First-principles data

With r2SCAN, we obtain for KAlPH in P6$_3$mc, #186 a calculated minimum direct band gap of 3.16 eV.
As measured, IrS2 (Pnma) has an optical gap of 0.9 eV (300 K, direct) and an optical gap of 0.9 eV (orthorhombic, polycrystal, p-type). With HSE06, we obtain for iridium disulphide in Pnma, #62 a calculated minimum direct band gap of 1.20 eV, a calculated energy gap including spin-orbit interaction of 1.12 eV and a calculated direct gap E$_g$,dir with spin-orbit coupling included of 1.18 eV.
Calculations on barium lutetium palladium oxide (BaLu$_2$PdO$_5$) in P4/mbm, #127 with HSE06 yield a calculated minimum direct band gap of 3.88 eV and a calculated energy gap including spin-orbit interaction of 3.69 eV.
Calculations on MnGa$_2$Se$_3$S in P1, #1 with HSE06 yield a calculated minimum direct band gap of 2.85 eV.
Calculations on strontium hafnium oxide (Sr$_4$HfO$_6$) in R$\bar{3}$c, #167 with HSE06 yield a calculated minimum direct band gap of 5.37 eV, a calculated energy gap including spin-orbit interaction of 5.31 eV and a calculated direct gap E$_g$,dir with spin-orbit coupling included of 5.31 eV.
Calculations on C$_{11}$H$_9$Cl$_2$N$_3$O in P$\bar{1}$, #2 with HSE06 yield a calculated minimum direct band gap of 3.81 eV and a calculated energy gap including spin-orbit interaction of 3.81 eV.
With HSE06, we obtain for BaZrSiO5 in C2/c a calculated minimum direct band gap of 5.85 eV and a calculated energy gap including spin-orbit interaction of 5.64 eV.
Calculations on Rb2PaTaO6 in P4mm with HSE06 yield a calculated minimum direct band gap of 4.86 eV, a calculated energy gap including spin-orbit interaction of 4.75 eV and a calculated direct gap E$_g$,dir with spin-orbit coupling included of 4.82 eV.
With HSE06, we obtain for NaAgSe in Pnma a calculated minimum direct band gap of 0.81 eV and a calculated energy gap including spin-orbit interaction of 0.77 eV.
With r2SCAN+rVV10, we obtain for cesium zinc gallium bromide (CsZnGaBr$_4$) in P2$_1$/m, #11 a calculated minimum direct band gap of 3.49 eV.
With HSE06, we obtain for C7H10O4S2 in Cc a calculated minimum direct band gap of 4.39 eV and a calculated energy gap including spin-orbit interaction of 4.36 eV.
Calculations on NaTlZrCl6 in P-31c with HSE06 yield a calculated minimum direct band gap of 3.94 eV, a calculated energy gap including spin-orbit interaction of 3.70 eV and a calculated direct gap E$_g$,dir with spin-orbit coupling included of 3.87 eV.
With r2SCAN, we obtain for Ba7Ag(BO3)6 in P-1 a calculated minimum direct band gap of 0.17 eV.
Calculations on Al$_{16}$Si$_2$B$_6$O$_{37}$ in C2/m, #12 with HSE06 yield a calculated minimum direct band gap of 6.32 eV and a calculated energy gap including spin-orbit interaction of 6.30 eV.
Calculations on C$_{32}$H$_{34}$B$_2$N$_4$O$_4$ in P$\bar{1}$, #2 with HSE06 yield a calculated minimum direct band gap of 1.68 eV and a calculated energy gap including spin-orbit interaction of 1.65 eV.
Calculations on AgH3F6 in P-1 with HSE06 yield a calculated minimum direct band gap of 2.30 eV and a calculated energy gap including spin-orbit interaction of 2.27 eV.
With HSE06, we obtain for cesium barium chromium chloride (CsBaCrCl$_6$) in P312, #149 a calculated minimum direct band gap of 4.38 eV.
With HSE06, we obtain for ordered SiSe$_{0.5}$S$_{1.5}$ in Cm, #8 a calculated minimum direct band gap of 3.80 eV and a calculated energy gap including spin-orbit interaction of 3.48 eV.
Calculations on ordered Cd$_{0.5}$Zn$_{0.5}$O in P$\bar{4}$m2, #115 with HSE06 yield a calculated minimum direct band gap of 1.45 eV and a calculated energy gap including spin-orbit interaction of 1.43 eV.
With HSE06, we obtain for C10H6F4I2N2S in P-1 a calculated minimum direct band gap of 3.16 eV, a calculated energy gap including spin-orbit interaction of 3.18 eV and a calculated direct gap E$_g$,dir with spin-orbit coupling included of 3.18 eV.
With HSE06, we obtain for Ca2Ti2SnO8 in C2/m a calculated minimum direct band gap of 4.83 eV, a calculated energy gap including spin-orbit interaction of 4.68 eV and a calculated direct gap E$_g$,dir with spin-orbit coupling included of 4.82 eV.
Calculations on C18H6Mn3O12 in P21/c with HSE06 yield a calculated minimum direct band gap of 3.11 eV.
With r2SCAN, we obtain for sodium beryllium sulfide (Na$_6$BeS$_4$) in P6$_3$mc, #186 a calculated minimum direct band gap of 3.00 eV.
With r2SCAN+U, we obtain for CoAl$_2$TeO$_8$ in Cmmm, #65 a calculated minimum direct band gap of 1.07 eV and a calculated energy gap including spin-orbit interaction of 0.70 eV.
Calculations on C7H4OBr2 in P21/m with HSE06 yield a calculated minimum direct band gap of 2.94 eV and a calculated energy gap including spin-orbit interaction of 2.52 eV.
With HSE06, we obtain for C5H5ON3 in P-1 a calculated minimum direct band gap of 3.86 eV and a calculated energy gap including spin-orbit interaction of 3.71 eV.
With HSE06, we obtain for BaZnAs in C2/m a calculated minimum direct band gap of 0.64 eV, a calculated energy gap including spin-orbit interaction of 0.11 eV and a calculated direct gap E$_g$,dir with spin-orbit coupling included of 0.63 eV.
With HSE06, we obtain for magnesium fluoroborate in C2/m, #12 a calculated minimum direct band gap of 10.94 eV and a calculated energy gap including spin-orbit interaction of 10.82 eV.
With HSE06, we obtain for K$_3$Cm(PO$_4$)$_2$ in P2$_1$/m, #11 a calculated minimum direct band gap of 6.77 eV and a calculated energy gap including spin-orbit interaction of 5.98 eV.
With HSE06, we obtain for C$_{14}$H$_{14}$O$_2$S$_2$ in P$\bar{1}$, #2 a calculated minimum direct band gap of 3.79 eV and a calculated energy gap including spin-orbit interaction of 3.74 eV.
Calculations on KSr2AcSe4 in P2/m with HSE06 yield a calculated minimum direct band gap of 2.36 eV, a calculated energy gap including spin-orbit interaction of 2.25 eV and a calculated direct gap E$_g$,dir with spin-orbit coupling included of 2.25 eV.
Calculations on cesium lithium molybdenum bromide (CsLiMoBr$_6$) in C2, #5 with HSE06 yield a calculated minimum direct band gap of 1.31 eV.